Computed values

compound  symmetry  method  remark  highest Γ-point phonon frequency [1/cm]
MoAs  P4/nmm  DFT (LDA)  without LO-TO splitting  271